DFT results

crystal & symmetry & functional & remark & formation energy per atom [eV atom⁻¹] \\
\hline
Sc2SrSnO6 & R3 & SevenNet-0 (machine-learned potential) & - & -2.87 \\
orthorhombic Ag₃LiPd₄Zr₄ & Imm2, orthorhombic & HSE06 & - & -0.52 \\
orthorhombic KNaRb₂H₄ & Cmmm, orthorhombic & BEEF-vdW & - & -0.17 \\
orthorhombic Al₃CuAg₂ & Cmmm, orthorhombic & HSE06 & - & -0.02 \\
monoclinic InY₂SbTe₆ & Cm, monoclinic & SevenNet-0 (machine-learned potential) & doubtful: it includes the strain energy of another functional's geometry & -0.82 \\
hexagonal Y₂TeS & P6₃/mmc, hexagonal & PET-MAD-S 1.6 (machine-learned potential) & - & -1.96 \\
tetragonal SnCu₂BeTe₄ & I4̄2m, tetragonal & r2SCAN & - & -0.23 \\
SrCu3O4 & Cmmm & r2SCAN & - & -1.33 \\
triclinic InLiNa₂Br₂Cl₄ & P1, triclinic & MACE-MPA-0 (machine-learned potential) & - & -1.58 \\
tetragonal NiPtRu₂ & P4mm, tetragonal & MACE-MPA-0 (machine-learned potential) & - & 0.03 \\
K4ZnNiSe4 & C2/m & HSE06 & - & -0.98 \\
trigonal In₂BNAs₂ & P3m1, trigonal & HSE06 & - & 0.05 \\
rhombohedral AgScS₂ & R3̄m, rhombohedral & PET-OMAD-S (machine-learned potential) & - & -1.22 \\
Sn2V2CGe3 & Pmm2 & HSE06 & doubtful: the cell isn't fully relaxed & 0.51 \\
rhombohedral GaZr₂C & R3m, rhombohedral & HSE06 & doubtful: it includes the strain energy of another functional's geometry & -0.85 \\
tetragonal TiKF₂BrCl & I4/mmm, tetragonal & r2SCAN & - & -2.73 \\
tetragonal VNbC & P4/nmm, tetragonal & WC & doubtful: it includes the strain energy of another functional's geometry & -0.53 \\
Hf3CO2 & Immm & MACE-MPA-0 (machine-learned potential) & - & -2.00 \\
rhombohedral Pb₄Sn₅Si & R3m, rhombohedral & rSCAN & - & 0.16 \\
tetragonal Zn₂Hg₂MgSe₅ & I4̄m2, tetragonal & vdW-DF-C09 & doubtful: it includes the strain energy of another functional's geometry & -0.55 \\
rhombohedral In₅P₄As & R3m, rhombohedral & PBEsol & - & -0.20 \\
tetragonal PbHgCs₂Se₄ & I4̄, tetragonal & LDA & - & -0.63 \\
triclinic HgAg₂Br₂I₂ & P1, triclinic & TM & doubtful: it includes the strain energy of another functional's geometry & -0.38 \\
monoclinic NiMnP₄ & P2/m, monoclinic & r2SCAN & - & -0.43 \\
rhombohedral B₄PBiSb₂ & R3m, rhombohedral & r2SCAN & - & 0.37 \\
Au2AgPdIn2 & P-4m2 & optB88-vdW & doubtful: it includes the strain energy of another functional's geometry & -0.11 \\
trigonal AuLaAs & P3m1, trigonal & PBEsol & - & -1.00 \\
Sc6NiPd2Zn3 & Cmmm & MACE-MPA-0 (machine-learned potential) & - & -0.57 \\
rhombohedral AcRbSeTe & R3m, rhombohedral & PET-OMat-S (machine-learned potential) & - & -1.64 \\
ZrS & Cmcm & PBEsol & - & -1.76 \\
monoclinic MnPt₃Fe₂ & C2/m, monoclinic & PBEsol & not the ground state & -0.21 \\
tetragonal Nb₂SiP & P4mm, tetragonal & PET-OMat-S (machine-learned potential) & - & -0.53 \\